First-principles data

Calculations on trigonal Ga<sub>3</sub>NP<sub>2</sub> (No. 156) with OFR2 yield a ΔE<sub>f</sub> of -0.31 eV/atom.
With PBEsol, we obtain for Ca3Cu2O5 (Immm) a ΔE<sub>f</sub> of -2.11 eV/atom.
Calculations on orthorhombic FeNi<sub>4</sub>Pd<sub>2</sub>Pt (No. 47) with PET-OMat-S (machine-learned potential) yield a ΔE<sub>f</sub> of -0.05 eV/atom.
Calculations on monoclinic CdHgMg<sub>3</sub>SeTe<sub>4</sub> (No. 8) with r2SCAN yield a ΔE<sub>f</sub> of -0.82 eV/atom.
Calculations on cubic AlRh<sub>7</sub> (No. 225) with PBEsol yield a ΔE<sub>f</sub> of -0.27 eV/atom.
With r2SCAN+D3(BJ), we obtain for rhombohedral Hf<sub>2</sub>Se<sub>6</sub>Zr (No. 148) a ΔE<sub>f</sub> of -1.57 eV/atom.
With RPA@r2SCAN, we obtain for Ta3Ni (Pm-3n) (remark: doubtful: it includes the strain energy of another functional's geometry) a ΔE<sub>f</sub> of -0.05 eV/atom.
Calculations on tetragonal C<sub>2</sub>La<sub>2</sub>Zn (No. 139) with PBEsol yield a ΔE<sub>f</sub> of -0.01 eV/atom.
With r2SCAN+SOC, we obtain for orthorhombic AsSeTa (No. 71) (remark: doubtful: it includes the strain energy of another functional's geometry) a ΔE<sub>f</sub> of -0.61 eV/atom.
Calculations on orthorhombic CuSrTe<sub>2</sub> (No. 63) with HSE06 (remark: doubtful: it includes the strain energy of another functional's geometry) yield a ΔE<sub>f</sub> of -0.92 eV/atom.
With AM05, we obtain for orthorhombic C<sub>2</sub>Si<sub>3</sub> (No. 74) (remark: doubtful: it includes the strain energy of another functional's geometry) a ΔE<sub>f</sub> of 0.39 eV/atom.
With HSE06, we obtain for monoclinic MoPbSe<sub>3</sub>Te (No. 6) (remark: doubtful: it includes the strain energy of another functional's geometry) a ΔE<sub>f</sub> of -0.14 eV/atom.
With SCAN, we obtain for cubic GaGeNb<sub>6</sub> (No. 200) a ΔE<sub>f</sub> of -0.30 eV/atom.
Calculations on monoclinic Au<sub>2</sub>LaO<sub>4</sub>Sc (No. 12) with HSE06 yield a ΔE<sub>f</sub> of -2.28 eV/atom.
Calculations on monoclinic Hf<sub>3</sub>N<sub>4</sub> (No. 12) with BLYP (remark: doubtful: it includes the strain energy of another functional's geometry) yield a ΔE<sub>f</sub> of -1.70 eV/atom.
With HSE06, we obtain for orthorhombic Ag<sub>2</sub>Tl (No. 63) a ΔE<sub>f</sub> of 0.06 eV/atom.
Calculations on trigonal Ba<sub>2</sub>CaS<sub>3</sub> (No. 164) with PBEsol yield a ΔE<sub>f</sub> of -2.13 eV/atom.
With N12, we obtain for Ca2ReRh3 (R-3m) (remark: doubtful: it includes the strain energy of another functional's geometry) a ΔE<sub>f</sub> of -0.18 eV/atom.
With HSE06, we obtain for rhombohedral BPt<sub>4</sub> (No. 166) (remark: doubtful: it includes the strain energy of another functional's geometry) a ΔE<sub>f</sub> of -0.22 eV/atom.
With TM, we obtain for orthorhombic GeNO<sub>2</sub>Sc (No. 74) a ΔE<sub>f</sub> of -1.80 eV/atom.
With r2SCAN-L, we obtain for hexagonal AgCa<sub>2</sub> (No. 189) (remark: doubtful: it includes the strain energy of another functional's geometry) a ΔE<sub>f</sub> of -0.20 eV/atom.
With LDA, we obtain for MgGa2SnN4 (Pmm2) (remark: doubtful: it includes the strain energy of another functional's geometry) a ΔE<sub>f</sub> of -0.59 eV/atom.
With PBEsol, we obtain for ZnH12TeO9 (R3) a ΔE<sub>f</sub> of -1.16 eV/atom.
With SevenNet-l3i5 (machine-learned potential), we obtain for monoclinic AlAs<sub>4</sub>BGa<sub>4</sub>Sb<sub>2</sub> (No. 8) a ΔE<sub>f</sub> of -0.15 eV/atom.
With vdW-DF2, we obtain for rhombohedral BaCu<sub>2</sub>Si (No. 160) (remark: doubtful: it includes the strain energy of another functional's geometry) a ΔE<sub>f</sub> of -0.16 eV/atom.
Calculations on monoclinic AlAsSe (No. 11) with LDA yield a ΔE<sub>f</sub> of -0.50 eV/atom.
With PBEsol, we obtain for GdHgAsO (P4/nmm) a ΔE<sub>f</sub> of -1.63 eV/atom.
Calculations on trigonal BGa<sub>2</sub>In<sub>5</sub>N<sub>8</sub> (No. 156) with LDA (remark: doubtful: it includes the strain energy of another functional's geometry) yield a ΔE<sub>f</sub> of -0.40 eV/atom.
Calculations on trigonal Pd<sub>2</sub>SbTe<sub>3</sub> (No. 164) with LDA (remark: doubtful: it includes the strain energy of another functional's geometry) yield a ΔE<sub>f</sub> of -0.34 eV/atom.
With LDA, we obtain for tetragonal Mg<sub>4</sub>MnPd<sub>5</sub> (No. 123) (remark: not the ground state; doubtful: it includes the strain energy of another functional's geometry) a ΔE<sub>f</sub> of -0.54 eV/atom.
With PET-OMat-S (machine-learned potential), we obtain for cubic MnNbZn<sub>4</sub> (No. 216) a ΔE<sub>f</sub> of 0.01 eV/atom.
Calculations on tetragonal FePt<sub>5</sub>Zn<sub>4</sub> (No. 123) with PET-OMat-S (machine-learned potential) yield a ΔE<sub>f</sub> of -0.50 eV/atom.